KUSe3S (P21/m) was studied in r2SCAN+rVV10, where its sizes of spin moments (with spin-orbit coupling, U) equals 1.17 μB. Cu2Au3Al2 (C2/m) was studied in r2SCAN, where its interband ε2 (0.5 eV) equals 67, its interband ε2 (0.75 eV) equals 45, its interband ε2 (1 eV) equals 38, its interband ε2 (1.25 eV) equals 30, its interband ε2 (1.5 eV) equals 21 and its interband ε2 (2 eV) equals 15. Fe2Pt8Zn (C2/m) was studied in r2SCAN, where its states at Fermi level with spin-orbit coupling equals 0.64 per eV per atom and its cohesive energy with spin-orbit coupling equals 4.98 eV/atom. NaBaCeCl6 (P-31c) was studied in r2SCAN+U, where its site moments (Ce) equals 0.99 μB. Within r2SCAN+rVV10, C6H5FN2O4 (Pc) is found to have an electrons per atom (filled shells, C 2p) of 2.1, a band centre from the valence band top (filled shells, C 2p) of -6.09 eV, an electrons per atom (filled shells, H 1s) of 0.5, a band centre from the valence band top (filled shells, H 1s) of -6.56 eV, an electrons per atom (filled shells, O 2p) of 4.6 and a band centre from the valence band top (filled shells, O 2p) of -3.75 eV. Within r2SCAN, Sc3Pd12Zn (P4/mmm) is found to have a volume of 15.4 Å³ per atom. Within r2SCAN+U, Na2LiCoF6 (I4/m) is found to have a quadrupole coupling size (Li) of 0.023 MHz, a highest NQR line (Li) of 0.011 MHz, a field gradient Vzz (Co) of 0.33 ×10²¹ V/m², a field gradient's asymmetry (Co) of 0.00, a quadrupole coupling size (Co) of 3.39 MHz and a highest NQR line (Co) of 0.727 MHz. Within r2SCAN+U, Rb2Ca2NpO6 (C2/m) is found to have a quadrupole coupling size (Ca) of 3.34 MHz and a highest NQR line (Ca) of 0.714 MHz.